Relaxed structures from a DFT study of interstitial Be at the 30° Shockley partial in Si (Fd-3m)

They can include metastable forms and reference structures, such as a clean host or a free molecule. Learned potentials proposed many of the starting structures, and made any amorphous part.

The defect in the dipole's cell (BeSi576, charge +1, net moment 1 μB), relaxed in r2SCAN:
577
Lattice="20.5541 -18.8822 0.9265 19.5229 18.8822 -0.7957 0 0 15.3992" pbc="T T T"
Si 11.996 9.029 -0.314
Si 27.567 9.826 -0.268
Si 16.5 5.889 -0.151
Si 25.381 6.672 -0.179
Si 25.363 9.022 -0.187
Si 14.237 9.805 -0.197
Si 14.271 12.171 -0.166
Si 21.016 2.742 -0.05
Si 16.549 3.533 -0.087
Si 23.223 3.533 -0.076
Si 23.171 5.885 -0.128
Si 18.725 6.668 -0.124
Si 18.709 9.024 -0.137
Si 20.932 9.808 -0.134
Si 20.942 12.164 -0.103
Si 16.511 12.951 -0.108
Si 23.161 12.951 -0.131
Si 23.194 15.307 -0.065
Si 16.579 15.309 -0.023
Si 18.815 16.108 -0.008
Si 12.377 -0.41 0.139
Si 14.549 0.39 0.066
Si 21.117 0.389 0.056
Si 25.761 -2.742 0.246
Si 12.421 -2.777 0.264
Si 28.088 -6.662 0.406
Si 10.288 -6.034 0.434
Si 10.283 -3.725 0.435
Si 30.327 -5.859 0.526
Si 30.345 -3.475 0.48
Si 8.049 -6.725 0.554
Si 5.878 -2.771 0.67
Si 32.605 -2.718 0.846
Si 5.951 -0.39 0.848
Si 3.786 0.412 0.941
Si 39.552 -0.406 1.069
Si 37.361 0.4 1.125
Si 4.063 2.766 1.162
Si 6.332 3.532 1.243
Si 32.814 -0.379 1.295
Si 6.376 5.896 1.318
Si 33.114 3.614 1.437
Si 33.134 5.952 1.479
Si 8.625 6.648 1.518
Si 28.7 6.716 1.603
Si 28.689 9.056 1.627
Si 10.879 9.832 1.586
Si 9.184 -0.623 1.716
Si 10.948 2.696 1.68
Si 30.908 2.874 1.653
Si 13.136 5.88 1.682
Si 26.504 5.898 1.732
Si 15.361 9.027 1.741
Si 24.254 9.802 1.748
Si 24.345 2.747 1.848
Si 13.172 3.517 1.761
Si 26.543 3.544 1.785
Si 19.842 5.882 1.809
Si 15.368 6.666 1.76
Si 22.058 6.667 1.798
Si 22.038 9.019 1.787
Si 17.593 9.808 1.786
Si 17.614 12.167 1.819
Si 24.255 12.15 1.775
Si 19.842 12.953 1.832
Si 24.472 0.394 1.937
Si 17.677 2.745 1.86
Si 19.894 3.528 1.864
Si 19.896 15.31 1.909
Si 22.118 16.109 1.887
Si 15.594 -0.398 2.039
Si 22.268 -0.399 1.972
Si 28.838 -0.386 1.955
Si 11.244 0.369 2.036
Si 17.799 0.393 2
Si 17.966 -16.114 2.098
Si 20.192 -15.317 2.079
Si 20.24 -12.96 2.15
Si 20.177 -3.534 2.107
Si 15.723 -2.752 2.125
Si 22.395 -2.751 2.111
Si 15.823 -12.155 2.204
Si 22.47 -12.177 2.167
Si 15.822 -9.806 2.228
Si 22.485 -9.817 2.195
Si 18.038 -9.024 2.19
Si 24.718 -9.04 2.243
Si 18.015 -6.671 2.177
Si 24.706 -6.678 2.221
Si 13.57 -5.904 2.24
Si 20.232 -5.889 2.166
Si 13.525 -3.551 2.19
Si 26.901 -3.53 2.213
Si 11.388 -9.064 2.346
Si 26.938 -5.892 2.301
Si 9.169 -2.882 2.327
Si 29.124 -2.711 2.311
Si 30.891 0.617 2.271
Si 29.201 -9.852 2.403
Si 11.375 -6.726 2.369
Si 31.46 -6.671 2.479
Si 6.943 -5.954 2.498
Si 6.96 -3.615 2.546
Si 33.706 -5.909 2.67
Si 33.756 -3.545 2.749
Si 7.254 0.367 2.698
Si 36.021 -2.774 2.826
Si 2.718 -0.405 2.86
Si 0.528 0.401 2.913
Si 36.293 -0.419 3.042
Si 34.129 0.384 3.133
Si 7.476 2.708 3.151
Si 34.201 2.765 3.308
Si 32.027 6.721 3.422
Si 9.746 3.434 3.536
Si 29.789 3.722 3.538
Si 9.752 5.825 3.478
Si 29.788 6.03 3.54
Si 11.996 9.025 3.538
Si 11.988 6.646 3.581
Si 27.581 9.813 3.579
Si 14.316 2.738 3.728
Si 27.652 2.772 3.709
Si 16.495 5.884 3.701
Si 23.181 5.886 3.719
Si 18.721 6.666 3.727
Si 25.391 6.677 3.665
Si 18.708 9.023 3.713
Si 25.369 9.027 3.661
Si 14.233 9.81 3.654
Si 20.932 9.809 3.716
Si 14.259 12.179 3.681
Si 20.948 12.166 3.746
Si 16.5 12.953 3.745
Si 23.17 12.953 3.717
Si 27.69 0.404 3.837
Si 21.023 2.744 3.797
Si 16.542 3.526 3.766
Si 23.229 3.532 3.77
Si 16.553 15.312 3.825
Si 23.217 15.31 3.784
Si 18.792 16.107 3.845
Si 18.952 -0.394 3.915
Si 25.52 -0.398 3.908
Si 14.437 0.388 3.947
Si 21.155 0.391 3.894
Si 21.277 -16.113 3.997
Si 16.884 -15.312 4.045
Si 23.518 -15.32 4.022
Si 16.846 -3.538 4.048
Si 19.053 -2.748 4.021
Si 12.224 -0.427 4.046
Si 16.918 -12.955 4.11
Si 23.575 -12.961 4.095
Si 19.138 -12.17 4.084
Si 19.144 -9.814 4.112
Si 21.368 -9.032 4.116
Si 21.348 -6.676 4.101
Si 16.902 -5.89 4.102
Si 23.573 -5.897 4.129
Si 23.52 -3.541 4.059
Si 12.414 -2.773 4.121
Si 25.738 -2.745 4.096
Si 25.817 -12.186 4.16
Si 12.509 -9.83 4.242
Si 25.842 -9.819 4.182
Si 14.714 -9.026 4.162
Si 14.692 -6.678 4.153
Si 28.083 -9.041 4.299
Si 28.092 -6.661 4.252
Si 10.245 -5.913 4.291
Si 10.224 -3.552 4.298
Si 30.349 -3.456 4.291
Si 8.046 -6.723 4.404
Si 30.331 -5.844 4.355
Si 5.92 -2.79 4.515
Si 6.13 -0.428 4.637
Si 32.632 -2.735 4.662
Si 3.922 0.393 4.747
Si 30.936 0.615 4.723
Si 32.986 -0.404 5.025
Si 39.497 -0.407 4.958
Si 37.306 0.398 5.022
Si 4.082 2.757 5.003
Si 6.345 3.521 5.077
Si 6.384 5.889 5.16
Si 33.134 3.618 5.251
Si 33.141 5.955 5.322
Si 30.933 2.87 5.365
Si 8.63 6.646 5.364
Si 10.874 9.84 5.432
Si 10.921 2.682 5.545
Si 13.126 5.87 5.537
Si 28.692 6.732 5.498
Si 28.687 9.066 5.5
Si 13.157 3.502 5.617
Si 26.535 3.553 5.628
Si 26.497 5.905 5.588
Si 15.361 6.66 5.61
Si 22.061 6.666 5.644
Si 15.358 9.023 5.588
Si 22.039 9.018 5.635
Si 17.591 9.805 5.635
Si 24.254 9.799 5.597
Si 24.252 12.147 5.629
Si 28.984 -0.355 5.686
Si 17.683 2.746 5.707
Si 24.339 2.75 5.703
Si 19.898 3.529 5.712
Si 19.845 5.883 5.657
Si 17.615 12.164 5.664
Si 19.843 12.953 5.679
Si 19.894 15.31 5.75
Si 22.123 16.109 5.727
Si 15.63 -0.399 5.845
Si 22.24 -0.4 5.85
Si 17.826 0.394 5.822
Si 24.434 0.397 5.823
Si 20.184 -15.316 5.936
Si 17.957 -16.115 5.954
Si 20.236 -12.959 6.003
Si 15.828 -12.151 6.048
Si 22.465 -12.172 6.019
Si 22.485 -9.813 6.046
Si 18.039 -9.023 6.042
Si 18.012 -6.671 6.031
Si 20.229 -5.889 6.019
Si 13.533 -3.554 6.038
Si 20.168 -3.536 5.959
Si 15.73 -2.752 5.966
Si 22.382 -2.752 5.962
Si 11.088 0.35 5.986
Si 15.823 -9.803 6.078
Si 24.719 -9.033 6.094
Si 24.711 -6.67 6.068
Si 13.576 -5.906 6.083
Si 26.945 -5.879 6.143
Si 26.91 -3.512 6.053
Si 29.144 -2.687 6.123
Si 11.388 -9.064 6.171
Si 11.379 -6.728 6.17
Si 29.201 -9.853 6.251
Si 31.448 -6.661 6.321
Si 9.144 -2.872 6.305
Si 6.938 -5.959 6.354
Si 6.945 -3.621 6.426
Si 33.693 -5.902 6.523
Si 33.735 -3.536 6.602
Si 35.996 -2.766 6.682
Si 2.776 -0.403 6.66
Si 0.581 0.4 6.726
Si 7.09 0.397 6.651
Si 36.163 -0.403 6.932
Si 9.14 -0.619 6.96
Si 33.962 0.424 7.025
Si 7.447 2.727 7.022
Si 34.162 2.786 7.159
Si 9.745 5.833 7.332
Si 32.031 6.721 7.268
Si 9.731 3.444 7.393
Si 29.838 3.568 7.354
Si 29.827 5.923 7.376
Si 11.983 6.653 7.432
Si 11.992 9.034 7.386
Si 27.568 9.826 7.434
Si 27.654 2.776 7.544
Si 16.5 5.889 7.549
Si 25.38 6.676 7.518
Si 25.363 9.024 7.513
Si 14.234 9.809 7.501
Si 14.263 12.177 7.521
Si 27.832 0.43 7.611
Si 14.33 2.737 7.574
Si 21.016 2.743 7.65
Si 16.55 3.533 7.614
Si 23.223 3.535 7.621
Si 23.171 5.886 7.571
Si 18.726 6.668 7.576
Si 18.709 9.024 7.563
Si 20.932 9.807 7.566
Si 20.942 12.164 7.596
Si 16.504 12.952 7.589
Si 23.161 12.95 7.569
Si 23.195 15.307 7.636
Si 25.624 -0.39 7.719
Si 16.556 15.311 7.666
Si 18.799 16.108 7.69
Si 21.289 -16.114 7.84
Si 12.378 -0.409 7.839
Si 18.912 -0.396 7.779
Si 14.55 0.39 7.766
Si 21.117 0.389 7.757
Si 16.864 -15.315 7.897
Si 23.529 -15.322 7.862
Si 23.58 -12.962 7.939
Si 19.132 -12.172 7.935
Si 21.352 -6.674 7.95
Si 16.838 -3.535 7.902
Si 23.518 -3.535 7.902
Si 19.045 -2.749 7.874
Si 25.738 -2.74 7.929
Si 16.91 -12.957 7.961
Si 25.823 -12.192 8.005
Si 19.145 -9.814 7.962
Si 25.843 -9.823 8.028
Si 14.708 -9.03 8.013
Si 21.369 -9.031 7.967
Si 14.682 -6.68 8.006
Si 16.893 -5.889 7.955
Si 23.578 -5.892 7.976
Si 12.422 -2.777 7.964
Si 12.495 -9.815 8.092
Si 28.082 -9.041 8.147
Si 28.084 -6.661 8.098
Si 10.289 -6.033 8.134
Si 10.284 -3.725 8.135
Si 30.319 -3.45 8.122
Si 30.319 -5.839 8.202
Si 8.05 -6.725 8.255
Si 5.879 -2.771 8.371
Si 32.583 -2.718 8.513
Si 5.951 -0.39 8.549
Si 3.787 0.412 8.642
Si 39.546 -0.406 8.774
Si 37.352 0.398 8.826
Si 32.825 -0.382 8.945
Si 4.064 2.767 8.863
Si 6.332 3.533 8.943
Si 6.376 5.898 9.018
Si 33.117 3.612 9.124
Si 33.136 5.952 9.175
Si 8.625 6.65 9.218
Si 30.901 2.905 9.317
Si 28.701 6.719 9.305
Si 28.69 9.057 9.331
Si 10.873 9.845 9.285
Si 9.185 -0.623 9.416
Si 10.949 2.696 9.38
Si 13.136 5.881 9.381
Si 26.503 5.905 9.431
Si 15.36 9.03 9.438
Si 24.255 9.801 9.449
Si 24.346 2.751 9.545
Si 13.173 3.518 9.461
Si 26.542 3.555 9.474
Si 19.842 5.882 9.509
Si 15.367 6.668 9.459
Si 22.059 6.666 9.498
Si 22.039 9.019 9.487
Si 17.592 9.809 9.485
Si 24.256 12.15 9.475
Si 17.611 12.168 9.515
Si 19.84 12.954 9.531
Si 28.821 -0.371 9.607
Si 24.476 0.399 9.63
Si 17.678 2.745 9.561
Si 19.895 3.528 9.565
Si 19.889 15.311 9.603
Si 22.114 16.109 9.584
Si 15.595 -0.399 9.74
Si 22.271 -0.397 9.674
Si 11.245 0.37 9.736
Si 17.8 0.393 9.701
Si 17.963 -16.116 9.795
Si 20.189 -15.318 9.779
Si 20.239 -12.961 9.849
Si 20.173 -3.534 9.808
Si 15.724 -2.752 9.825
Si 22.39 -2.75 9.81
Si 30.887 0.635 9.845
Si 15.824 -12.154 9.901
Si 22.469 -12.177 9.867
Si 15.822 -9.805 9.927
Si 22.485 -9.817 9.895
Si 18.038 -9.024 9.89
Si 24.718 -9.039 9.942
Si 18.015 -6.671 9.877
Si 24.705 -6.677 9.919
Si 13.571 -5.904 9.941
Si 20.232 -5.888 9.866
Si 13.526 -3.551 9.89
Si 26.87 -3.529 9.891
Si 29.083 -2.703 9.948
Si 11.389 -9.063 10.046
Si 26.937 -5.888 9.993
Si 9.17 -2.882 10.027
Si 29.2 -9.848 10.101
Si 11.376 -6.725 10.07
Si 31.451 -6.65 10.165
Si 6.944 -5.955 10.199
Si 6.962 -3.616 10.246
Si 33.702 -5.912 10.366
Si 33.732 -3.546 10.413
Si 7.256 0.368 10.397
Si 36.006 -2.774 10.527
Si 2.716 -0.405 10.561
Si 0.525 0.402 10.614
Si 36.271 -0.419 10.746
Si 34.095 0.376 10.812
Si 7.477 2.709 10.851
Si 34.191 2.76 11.004
Si 32.03 6.718 11.12
Si 9.747 3.435 11.236
Si 29.793 3.714 11.23
Si 9.752 5.827 11.177
Si 29.792 6.026 11.242
Si 11.995 9.031 11.234
Si 11.988 6.65 11.278
Si 27.582 9.812 11.283
Si 14.316 2.738 11.427
Si 27.648 2.788 11.401
Si 16.495 5.884 11.4
Si 23.181 5.886 11.42
Si 18.721 6.666 11.426
Si 25.392 6.677 11.368
Si 18.708 9.023 11.412
Si 25.369 9.026 11.363
Si 14.233 9.813 11.352
Si 20.932 9.808 11.415
Si 14.26 12.182 11.379
Si 20.948 12.166 11.444
Si 16.501 12.953 11.444
Si 23.169 12.952 11.416
Si 27.698 0.424 11.502
Si 21.024 2.744 11.498
Si 16.542 3.527 11.465
Si 23.231 3.532 11.47
Si 16.55 15.311 11.523
Si 23.216 15.31 11.48
Si 18.789 16.108 11.541
Si 18.954 -0.395 11.616
Si 25.525 -0.387 11.605
Si 14.437 0.387 11.647
Si 21.158 0.391 11.595
Si 21.276 -16.112 11.696
Si 16.879 -15.317 11.742
Si 23.519 -15.317 11.721
Si 16.846 -3.538 11.75
Si 19.054 -2.748 11.723
Si 12.224 -0.427 11.745
Si 16.914 -12.959 11.808
Si 23.577 -12.957 11.794
Si 19.135 -12.172 11.783
Si 19.143 -9.815 11.812
Si 21.368 -9.032 11.816
Si 21.349 -6.675 11.801
Si 16.902 -5.89 11.803
Si 23.575 -5.895 11.828
Si 23.516 -3.539 11.758
Si 12.414 -2.773 11.821
Si 25.733 -2.733 11.781
Si 25.821 -12.18 11.86
Si 12.51 -9.832 11.942
Si 25.847 -9.81 11.881
Si 14.714 -9.028 11.862
Si 14.692 -6.678 11.854
Si 28.096 -6.643 11.948
Si 30.29 -3.438 11.926
Si 28.091 -9.03 11.999
Si 10.245 -5.913 11.991
Si 10.225 -3.552 11.999
Si 8.046 -6.724 12.106
Si 30.35 -5.842 12.072
Si 5.919 -2.79 12.213
Si 6.131 -0.428 12.336
Si 30.927 0.653 12.265
Si 32.701 -2.771 12.403
Si 3.924 0.394 12.445
Si 39.488 -0.406 12.657
Si 37.293 0.399 12.724
Si 4.083 2.759 12.702
Si 32.989 -0.398 12.763
Si 6.346 3.523 12.776
Si 6.385 5.892 12.859
Be 30.904 -1.471 12.983
Si 33.136 3.604 12.954
Si 33.136 5.947 13.022
Si 30.928 2.869 13.078
Si 8.632 6.649 13.063
Si 10.878 9.84 13.132
Si 10.921 2.682 13.244
Si 13.127 5.87 13.234
Si 28.696 6.721 13.203
Si 28.689 9.059 13.202
Si 13.157 3.502 13.315
Si 26.537 3.548 13.333
Si 26.499 5.901 13.291
Si 15.361 6.661 13.308
Si 22.061 6.666 13.344
Si 15.358 9.024 13.287
Si 22.038 9.018 13.335
Si 17.591 9.804 13.334
Si 24.253 9.799 13.298
Si 24.251 12.147 13.329
Si 28.949 -0.326 13.39
Si 17.683 2.746 13.407
Si 24.34 2.75 13.405
Si 19.898 3.529 13.411
Si 19.844 5.883 13.356
Si 17.616 12.163 13.363
Si 19.844 12.953 13.377
Si 19.897 15.31 13.445
Si 22.124 16.109 13.424
Si 15.63 -0.399 13.544
Si 17.826 0.394 13.521
Si 24.442 0.397 13.527
Si 20.182 -15.316 13.635
Si 22.246 -0.4 13.55
Si 17.953 -16.114 13.654
Si 20.236 -12.958 13.702
Si 15.825 -12.158 13.748
Si 22.467 -12.17 13.719
Si 22.488 -9.809 13.745
Si 18.037 -9.026 13.742
Si 18.012 -6.673 13.731
Si 20.229 -5.89 13.719
Si 13.532 -3.555 13.739
Si 20.172 -3.536 13.661
Si 26.898 -3.501 13.737
Si 15.729 -2.753 13.667
Si 22.388 -2.752 13.666
Si 11.088 0.35 13.686
Si 15.821 -9.808 13.778
Si 24.724 -9.027 13.794
Si 24.717 -6.662 13.769
Si 13.575 -5.907 13.783
Si 26.958 -5.873 13.848
Si 11.388 -9.067 13.871
Si 11.379 -6.73 13.87
Si 29.167 -2.714 13.89
Si 29.203 -9.849 13.951
Si 31.463 -6.657 14.04
Si 9.143 -2.872 14.004
Si 6.937 -5.957 14.053
Si 6.943 -3.62 14.124
Si 33.71 -5.908 14.234
Si 7.09 0.397 14.35
Si 33.775 -3.544 14.356
Si 36.024 -2.765 14.396
Si 2.776 -0.403 14.355
Si 0.582 0.401 14.421
Si 36.155 -0.4 14.638
Si 9.14 -0.619 14.66
Si 7.447 2.727 14.72
Si 33.947 0.431 14.776
Si 34.162 2.792 14.873
Si 9.745 5.832 15.031
Si 32.03 6.715 14.97
Si 9.731 3.444 15.092
Si 29.842 3.538 15.087
Si 29.832 5.904 15.08
Si 11.984 6.649 15.129
Si 14.329 2.738 15.273
Si 27.653 2.763 15.252
Si 25.626 -0.395 15.427
Si 27.841 0.415 15.362
Si 21.288 -16.114 15.539
Si 18.912 -0.397 15.477
Si 16.866 -15.314 15.6
Si 23.529 -15.322 15.561
Si 23.58 -12.962 15.638
Si 19.133 -12.171 15.635
Si 21.354 -6.673 15.649
Si 16.838 -3.536 15.601
Si 23.532 -3.535 15.604
Si 19.046 -2.75 15.575
Si 16.91 -12.957 15.662
Si 25.823 -12.192 15.704
Si 19.145 -9.814 15.662
Si 25.844 -9.823 15.729
Si 14.707 -9.033 15.713
Si 21.37 -9.03 15.667
Si 14.681 -6.682 15.706
Si 16.892 -5.89 15.654
Si 23.581 -5.891 15.678
Si 12.493 -9.819 15.792
Si 28.083 -9.042 15.848
